DFT results

According to LDA, CsCl-type RuTi(110) (6.5 Å thick film) has a work function of 4.51 eV. At the GGA-PBEsol level, the (010) surface of baddeleyite-type TiO2 (space group P21/c) (7.3 Å film) shows a mean distance to the nearest neighbour of 1.837 Å, a distance between the film's outermost nuclei of 6.966 Å and a shortest distance between two atoms of 1.807 Å. According to HSE, Nb substituting for Y in M'-YTaO4 (space group P2/c) (1 in 4) (remark: doubtful: it includes the strain energy of another functional's geometry) has a substitution energy of 5.17 eV. According to HSE12s, V_K^{0} in Be4KAs3 (space group P4/mmm) (simulation box of 32 atoms) (remark: doubtful) has a net spin moment of the cell of 0.000 μB and a largest spin moment on one atom of 0.000 μB. According to r²SCAN, a neutral Bi vacancy (3-fold site) in Au3Bi5Sb (space group P31m) (27-atom cell, from the pure elements) (remark: doubtful: it includes the strain energy of another functional's geometry) has a defect formation energy of -0.07 eV. According to TM, AlWNbTi(110) (space group P4mm) (4.6 Å thick film) (remark: doubtful: it includes the strain energy of another functional's geometry) has a surface energy of 2.63 J/m2. At the r²SCAN level, Sn2SrCs2Se4 (space group C2/m) shows a mean electron mass of 0.36 m_e. At the rSCAN level, alpha-tungsten diphosphide shows a density of states within about 0.4 eV of the Fermi level of 0.296 states/eV per atom.